Calculated properties

* Hf₂MoC₃ (space group P3̄m1, No. 164), ruthenium dissolved at low concentration: DFT (r2SCAN) heat of solution of Ru on C's site 2.95 eV, heat of solution of Ru on C's site at saturation 2.99 eV, change of volume by one atom of Ru on C's site 14.9 Å³